rhombohedral Cu2MnTeO6 [R3] by PBEsol (remark: doubtful: the result may have an error that comes from the set-up or the analysis) => shortest distance from Mn to its first shell of neighbours 1.898 Å